First-principles data

compound  symmetry  method  remark  result
Lu₄Te₃O₄  C2/m, No. 12  B1WC  -  n at 193 nm 2.364; extinction coefficient at 193 nm 1.548
CsOsF₆  R3̄m, No. 166  DFT (PBEsol)  doubtful: two programs disagree under PBEsol  n at 193 nm 1.519